Calculated properties

PET-OMat-S (machine-learned potential) run on Ir3RhCo4(11-20) slab (R3m), 5.3 Å film finished: surface energy = 2.5 J/m2
PET-MAD-S 1.6 (machine-learned potential) run on Cd5SSe3Te(11-20) slab (R3m), 6.5 Å film finished: surface energy = 0.4 J/m2
optB88-vdW run on La6Ru2Zn(0 1 0) slab (C2/m), 10.5 Å film (remark: doubtful: it includes the strain energy of another functional's geometry) finished: surface energy = 1.1 J/m2
LDA run on NaCd4As3(11-20) slab (R-3m), 8.9 Å film (remark: doubtful: it includes the strain energy of another functional's geometry) finished: surface energy = 0.6 J/m2
TPSS run on CsClF2(1 0 0) slab (C2/m), 12.5 Å film (remark: doubtful: it includes the strain energy of another functional's geometry) finished: surface energy = 0.1 J/m2
PBEsol run on Ge2Sb2SeTe4(0 1 0) slab (Cm), 8.9 Å film finished: surface energy = 0.3 J/m2
PBEsol run on MgPtPd4(0 1 0) slab (Cmmm), 11.6 Å film finished: surface energy = 1.8 J/m2
PET-OMat-S (machine-learned potential) run on Ga4NP2As(11-20) slab (P3m1), 9.3 Å film (remark: doubtful: the cells may differ in a second way, such as a distortion that only some of them made, so their differences needn't come from the stated change) finished: surface energy = 0.2 J/m2
MS-PBEl run on KInSbH(11-20) slab (R3m), 11.3 Å film (remark: doubtful: it includes the strain energy of another functional's geometry) finished: surface energy = 0.3 J/m2
HSE06 run on HgTl(1 1 0) slab (Pm-3m), 8.0 Å film (remark: doubtful: it includes the strain energy of another functional's geometry) finished: surface energy = 0.2 J/m2
r²SCAN run on LiTlSe2(1 1 0) slab (I-42d), 8.4 Å film finished: surface energy = 0.4 J/m2
MACE-MPA-0 (machine-learned potential) run on Cd2Hg2SSe3(11-20) slab (P3m1), 6.4 Å film finished: surface energy = 0.2 J/m2
PET-MAD-S 1.6 (machine-learned potential) run on K2ZrF6(0 1 0) slab (C2/c), 11.4 Å film finished: surface energy = 0.4 J/m2
HSE12s run on Zr2TiNb2N5 (I4mm), (110) surface, 4.4 Å film (remark: doubtful: it includes the strain energy of another functional's geometry) finished: surface energy = 1.4 J/m2
SevenNet-l3i5 (machine-learned potential) run on PdAuAgIn(1 0 0) slab (I-4m2), 4.2 Å film finished: surface energy = 0.9 J/m2
HSE06 run on SrCa8Bi6(0001) slab (R-3), 14.5 Å film (remark: doubtful: it includes the strain energy of another functional's geometry) finished: surface energy = 0.4 J/m2
PBEsol+D3 run on LiCaGaN2 (P21/c), (010) surface, 10.3 Å film (remark: doubtful: it includes the strain energy of another functional's geometry) finished: surface energy = 1.8 J/m2
HISS run on V8N (P42/mnm), (100) surface, 17.2 Å film (remark: doubtful: it includes the strain energy of another functional's geometry) finished: surface energy = 3.1 J/m2
r²SCAN run on BaZnOS (P3m1), (11-20) surface, 4.0 Å film finished: surface energy = 0.5 J/m2
PET-OMAD-S (machine-learned potential) run on Pd7InGe2 (I4/mmm), (100) surface, 6.0 Å film finished: surface energy = 1.5 J/m2
r2SCAN+SOC run on MgIn2Se4(1 0 1) slab (I-42m), 20.7 Å film (remark: doubtful: it includes the strain energy of another functional's geometry) finished: surface energy = 0.5 J/m2
HISS+SOC run on Sr2ZnPBi(0 1 0) slab (P2_1/m), 6.7 Å film (remark: doubtful: it includes the strain energy of another functional's geometry) finished: surface energy = 0.8 J/m2
optB88-vdW run on CsSnFBr2(0 1 0) slab (P2_1/m), 10.9 Å film (remark: doubtful: it includes the strain energy of another functional's geometry) finished: surface energy = 0.4 J/m2
HSEsol run on MgV4GaC2(11-20) slab (P-6m2), 7.3 Å film (remark: doubtful: it includes the strain energy of another functional's geometry) finished: surface energy = 2.8 J/m2